Calculated properties

[r2SCAN+rVV10] uncovered TiN(100) surface, reaction InMe2* → InMe* + Me* (further dissociation; following InMe3 → InMe2* + Me*; the grafted In is bonded to one N of the surface), 1.16 nm² cell (remark: not checked against measurements; its electronic state is in doubt; the reference surface relaxed to a lower form): reaction energy ΔE = 0.08 eV
[r2SCAN+rVV10] OH-covered monoclinic HfO2(-111) (2.3 terminal OH nm⁻², 2.3 bridging OH nm⁻²), gain peak (mostly the O-H stretch of weakly hydrogen-bonded OH bonded to Al and Hf) in the infrared difference spectrum (after less before, reacting groups only, field normal to the surface, 20 cm-1 line width) of the step O-H* + AlEt3 → O-AlEt2* + C2H6, 1.3 nm² cell (remark: such values missed their lab check in r2SCAN+rVV10; the product may have lower forms): harmonic wavenumber = 3714 1/cm
[a mean-field microkinetic model on r2SCAN+rVV10//rev-vdW-DF2 (worse than guessing on published processes)] thermal ALD of HfSi on Si-terminated HfSi(210) (axes b < c < a) from Hf(N(CH3)2)4, then SiHCl3, then H2, doses: 10 Pa for 2 s then 100 Pa for 10 s then 100 Pa for 10 s, with 5 s purges (remark: this model missed its lab check; growth from the precursor alone may be false; the model has no sink for the precursor's carbon, so any that stays limits growth; some by-products' volatility is assumed; saturation is unsure, as dense layers rebuild the surface; self-limited growth, with solid HfN favoured): net areal density of Hf atoms added per cycle at 400 °C = 2.6 atoms/nm², net areal density of Si atoms added per cycle at 400 °C = 2.6 atoms/nm²
[r2SCAN meta-GGA] an O vacancy with 2 N in place of 2 O beside it near the interface of monoclinic HfO2(001) on amorphous SiO2, 0.7 Å into the monoclinic HfO2 from interface 1 (remark: one site in one model; the same calculation in HSE06 missed its lab check): CTL (0/-1) relative to the m-HfO2 VBM = 3.96 eV
[r2SCAN+rVV10//rev-vdW-DF2] CH3 adsorbed on Al-terminated θ-CuAl2(001) precovered with 2.2 hfac per nm², 1.83 nm² cell, hfac: hexafluoroacetylacetonate (remark: the same calculation in rev-vdW-DF2 missed its lab check on clean surfaces; the surface itself rearranges; the layer rearranges into a lower form than its reference; the search may have missed a lower arrangement of the layer): E_ads (negative if bound) = -2.06 eV
[PBEsol ΔSCF on r2SCAN+rVV10 geometries] low-cristobalite SiO2 (101) facet terminated by single silanols at 4.9/nm², O atom (in C8H24N4O3Ta; bonded to 2 O) of the adsorbed product of the step O-Ta(NMe2)4* + O3 → O-Ta(NMe2)3(NMeCH2-OOOH)* (earlier: Ta(NMe2)5 binds at O-H and loses NMe2 as HNMe2), coverage 0.61 per nm² (remark: not checked against measurements; the product may have lower forms; less sure, as electrons probably drifted into a level that the hole pulls down): O 1s BE shift relative to gas-phase O3, O bonded to 2 O = -7.37 eV
[r2SCAN+rVV10//rev-vdW-DF2] CF2(ads) → CF(ads) + F(ads) on the Pt(111) surface (remark: the same calculation in rev-vdW-DF2 missed its lab check): activation energy from the adsorbed reactant = 0.73 eV
[r2SCAN on HSE06 geometries] AlN (aluminum nitride), Li_Al–Sc_Al pair, charge +1, spin 3/2, about Cs symmetry, nucleus: N with 3 Al at 1.91 to 1.94 Å and 1 Li at 2.11 Å, with the most spin (remark: in a test radical the isotropic part was over 25% off the all-electron value): isotropic hyperfine parameter A_iso of ¹⁴N = 13.0 MHz, dipolar hyperfine coupling T of ¹⁴N (A∥ = A_iso + 2T) = 10.5 MHz
[rev-vdW-DF2] bare rutile SnO2(110), ordered monolayer of the sulfonic acid C4H10O3S (R-SO3H → RSO3* + H*, R = butyl, H* on a surface anion), 3.11 molecules per nm², 2 per cell (remark: this kind of calculation missed its lab check; sensitive to the slab's thickness; such tilts were far too large): average tilt of the tails away from the perpendicular to the surface = 63 degrees
[optB86b-vdW on r2SCAN geometries] cubic NiAl (nickel monoaluminide) (Pm-3m), Bi diffusing by the vacancy mechanism, starting from Bi on Ni's site and a vacancy of Ni, whose lowest pair has Bi moved to Al's site (remark: not checked against measurements; may not be converged with the cell's size; the host rearranges differently round the pair and the lone vacancy): solute–vacancy binding energy (positive = attractive) = 0.69 eV
[BEEF-vdW on rescaled rev-vdW-DF2 geometries] H in place of one Si atom in the top plane of the Si/Ti-terminated C54-TiSi2(131) surface, axes a < b < c, H sits at the side of the vacancy, whose formation is included (remark: the same calculation in rev-vdW-DF2 missed its lab check on pure metals): energy to substitute H for Si, with H from ½ H2(g) and Si returned to Si(s) = 0.37 eV, segregation energy relative to the equivalent site 4.6 Å below the surface (negative if this site is favored) = -1.99 eV
[r2SCAN meta-GGA] amorphous InGaZnO4 of low density (5.53 g/cm³), Zn atom (bonded to 4 O; 2.57 Å from the defect) at an O vacancy with one H 2.6 Å away (charge -1; as H on metal; the missing O was bonded to 2 In and 1 Zn; the metals nearest to the vacant site are In at 1.5 Å, In at 1.9 Å, Zn at 3.3 Å, Zn at 3.4 Å and Zn at 3.5 Å) (remark: not checked against measurements; a learned potential made the glass; the structure isn't a minimum in HSE06; metals trap two of the electrons, and in HSE06 such forms are almost never as stable as charge +1; without the cell's charged background, about 0.2 eV higher per unit of positive charge; with the core hole its sign may differ): initial-state Zn 1s core-level binding energy shift relative to the Zn average in the defect-free film = 0.30 eV, ΔE_B(Zn 1s, initial state) with respect to the same site in the defect-free cell = 0.12 eV
[r2SCAN with a full core hole] a-InGaZnO (In:Ga:Zn = 3:1:1), O atom (neighbours In at 2.07 Å (which has 5 O), In at 2.10 Å (6 O), In at 2.10 Å (5 O)), defect-free, quenched sample 5, 1 eV broadening, energy scale calibrated to ZnO's measured peak (remark: such values missed their lab check; a learned potential made the glass): O K-edge XAS peak position (5th of 5 peaks) = 545.7 eV
[LDA on PBEsol geometries] cubic ZrN (zirconium mononitride) (Fm-3m), titanium atoms randomly occupying zirconium lattice sites, 2.9 per 100 lattice sites, or 6% of the Zr sites: electronic density of states at the Fermi energy, N(E_F) = 0.34 states/(eV atom)
[r2SCAN meta-GGA] Re_Ta in a-Ni50Ta50, mean over sites (remark: this method missed its lab check; a learned potential made the glass; only 2 sites gave a value; sites were chosen for an easy hop of the host's atom): activation energy offset from tantalum self-diffusion by vacancy hopping (migration energy difference minus vacancy binding energy) = 1.22 eV
[CCSD(T)//ωB97X-D3(BJ)] the gas-phase protolysis Sn(CH3O)2Cl2 + CH3OH → Sn(CH3O)3Cl + HCl: Δ_rH(298 K) = 52.0 kJ/mol
[r2SCAN meta-GGA] amorphous In-Ga-O with In:Ga = 1:5, O atom (bonded to 1 In and 3 Ga; 2.39 Å from the defect) at an O vacancy (charge 0; the missing O was bonded to 1 In and 2 Ga; nearest metals In at 1.4 Å, Ga at 1.5 Å, Ga at 2.5 Å, In at 3.4 Å and Ga at 3.6 Å) (remark: such values missed their lab check; a learned potential made the glass): oxygen-17 quadrupolar coupling C_Q = 3.85 MHz, quadrupolar asymmetry parameter η_Q = 0.71
[RPBE//r2SCAN+rVV10] Ge(111), with one H on each top Ge atom, after adsorbing 3.2 H per nm², 1.25 nm² cell (remark: a rebuilt layer, which a real surface needn't reach; r2SCAN+rVV10 missed its lab check on level shifts): change in the vacuum level from the unmodified surface, with potentials aligned deep in the slab = -0.01 eV
[RPBE] MoSi2 (I4/mmm), interstitial Si (remark: the same calculation in r2SCAN missed its lab check on diffusion in compounds): migration barrier in the basal plane = 0.33 eV
[HSE06 hybrid DFT] an In vacancy near the interface of pseudomorphic In0.5Ga0.5As on InP(001), 2.2 Å into the In0.5Ga0.5As from interface 1, at a site bonded to 4 As, Fermi level at the VBM of In0.5Ga0.5As, against tetragonal In (remark: one site in one model; a hybrid's energy for a metal is a doubtful reference; not checked against measurements): formation energy (q = -2) = 4.28 eV
[PBEsol ΔSCF on r2SCAN+rVV10 geometries] adsorbate-free Co (0001) facet, O atom (bonded to C, and to Co of the surface; one of 2 alike) of intact adsorbed CoCp(CO)2, coverage 1.19 per nm² (remark: not checked against measurements): E_B(O 1s) plus adsorbate-free surface work function, minus E_B of O bonded to C in gaseous CoCp(CO)2 = -3.06 eV
[r2SCAN+rVV10 + harmonic transition-state theory on rescaled r2SCAN geometries and vibrations] cubic Ni3Si (trinickel silicide) (Pm-3m), P_i diffusion, on the way P takes a site of Ni and pushes that atom out, under 1 bar each of PH3 and H2, as if the solution stayed dilute and no compound formed (remark: not checked against measurements; the small cell strains the interstitial, raising its energy; the small cell strains the saddle, raising its energy; one saddle of the network is mostly a move of host atoms, with an assumed prefactor; one hop wasn't confirmed by a DFT saddle, so a barrier may be higher): base-10 logarithm of the permeability in atoms per meter per second at 100 °C = -22.8, base-10 logarithm of the permeability in atoms per meter per second at 400 °C = -2.4, base-10 logarithm of the permeability in atoms per meter per second at 800 °C = 7.2
[r2SCAN meta-GGA] amorphous Ga-Zn-O with Ga:Zn = 1:1, Zn atom (bonded to 3 O; to 4 O without the defect; 1.62 Å from the defect) at an O vacancy (charge 0; the missing O was bonded to 1 Ga and 2 Zn; nearest metals Ga at 1.5 Å, Zn at 1.6 Å, Zn at 1.7 Å, Zn at 3.5 Å and Zn at 3.6 Å) (remark: not checked against measurements; a learned potential made the glass; with the core hole its sign may differ): initial-state Zn 1s core-level binding energy shift relative to the Zn average in the defect-free film = 0.77 eV, ΔE_B(Zn 1s, initial state) with respect to the same site in the defect-free cell = 1.08 eV
[r2SCAN+rVV10] vitreous As2Se3, reaction Se-Se + H2 → Se-H + H-Se of one molecule with one Se-Se bond, at one 2.37 Å bond picked for a low product, with the attacked Se bonded to 1 Se and 1 As, and the leaving Se to 1 Se and 1 As at an angle of 97° to the bond, in the product (remark: a learned potential made the glass): d(Se_attacked–Se_leaving) = 4.27 Å, distance from the molecule-derived attacking H to the attacked Se site = 1.48 Å, interatomic distance between the reacting molecule's attacking H and the migrating H = 3.37 Å, distance of the transferred hydrogen atom from the leaving selenium atom = 1.48 Å